compound  system  theory  remark  result
amorphous indium gallium zinc oxide with an atomic ratio of In:Ga:Zn = 2:1:1  Zn atom (bonded to 4 O; to 5 O without the defect; 2.05 Å from the defect) at an O vacancy (charge 0; the missing O was bonded to 2 Ga and 1 Zn; nearest metals Ga at 1.4 Å, Ga at 1.5 Å, Zn at 2.1 Å, Ga at 2.8 Å and Ga at 3.7 Å)  r²SCAN  not checked against measurements; a learned potential made the glass; with the core hole its sign may differ  initial-state Zn 1s binding-energy shift (relative to its element's mean in the defect-free film) 0.69 eV; initial-state Zn 1s binding-energy shift (relative to the same atom without the defect) 0.40 eV
reaction 2 Ru(dmbd)(CO)3(g) + 3/2 Si2H6(g) → Ru2Si3(s) + 6 C2H2(g) + 6 CO(g) + 17/2 H2(g)  dmbd: 2,3-dimethylbutadiene  ωB97M(2) with measured sublimation enthalpies and rev-vdW-DF2's formation energy of the solid  the same calculation in ωB97M-V missed its lab check  reaction enthalpy at 298 K 14.46 eV
zinc blende AlN with O on 6.25% of the anion sites and compensating vacancies on 2.08% of the cation sites  stress-free, Al47N45O3 cell  PBEsol  not checked against measurements  lattice constant a 4.373 Å
Si–C bond-breaking reaction of Si(OH)$_3$-C(SiH$_3$)$_3$ (a cluster modeling SiC or SiCO) with HF$_2$⁻ in water  3 additional explicit H₂O, etchant at 1 mol L⁻¹, associative reaction path  ωB97M-V/SMD//B3LYP-D4  this method missed its lab check; in ωB97M-V/SMD it lies below a neighboring minimum, so is no barrier from that side  Gibbs energy of the third transition state relative to the separated reactants (3 H transfers, 25 °C) 57.4 kJ/mol